DFT results

- orthorhombic NiGe in Pnma, orthorhombic, [001] axis strained uniaxially by +2%: HSE lowest optical phonon at the zone centre (negative if imaginary) 107.2 cm⁻¹
- Al₆CuPt₂ in P3̄m1, trigonal: GGA-PBEsol lowest optical phonon at the zone centre (negative if imaginary) 70.21 cm⁻¹, resistivity from phonons at 300 K (in the basal plane) 7.142 μΩ cm, resistivity from phonons at 300 K (along c) 10.63 μΩ cm, electron-phonon coupling constant λ 0.341, electrons' mean free path at 300 K 13.53 nm
- ZrO2 in C2/m: r²SCAN lowest optical phonon at the zone centre (negative if imaginary) 98.77 cm⁻¹, mean lattice thermal conductivity at 300 K 9.120 W/(m K), mean lattice thermal conductivity at 300 K with a single isotope of each element 9.175 W/(m K) [expt.: ZrO2 (phase not stated): thermal conductivity = 0.0195 W/(cm K) (ceramic, 298 K)]
- CaO in P6₃/mmc, hexagonal, under biaxial strain of +1.5% in the (0001) plane: GGA-PBEsol lowest optical phonon at the zone centre (negative if imaginary) 172.9 cm⁻¹, mean electronic relative permittivity 3.925, long-wavelength refractive index (mean over directions) 1.981, birefringence (extraordinary less ordinary index) 0.032 [expt.: unstrained CaO (lime, cubic, Fm-3m): refractive index = 1.837 (at 589 nm); unstrained CaO (rock-salt, Fm-3m): electronic permittivity = 3.3]
- Y2CoGe in Amm2: r²SCAN lowest optical phonon at the zone centre (negative if imaginary) 104.5 cm⁻¹
- Zn4SeS2Te in Cm: Stillinger-Weber (force field) lowest optical phonon at the zone centre (negative if imaginary) 84.66 cm⁻¹
- Ga₂In₅As₃P₄ in R3m, rhombohedral: GGA-PBEsol lowest optical phonon at the zone centre (negative if imaginary) 28.16 cm⁻¹, mean lattice thermal conductivity at 300 K 16.19 W/(m K), lattice thermal conductivity across the c axis at 300 K 17.82 W/(m K), mean lattice thermal conductivity at 300 K with a single isotope of each element 16.27 W/(m K)
- CdAgCa₂ in P4/mmm, tetragonal: GGA-PBEsol lowest optical phonon at the zone centre (negative if imaginary) 33.05 cm⁻¹, resistivity from phonons at 300 K (in the basal plane) 12.55 μΩ cm, resistivity from phonons at 300 K (along c) 12.59 μΩ cm, electron-phonon coupling constant λ 0.352, electrons' mean free path at 300 K 8.571 nm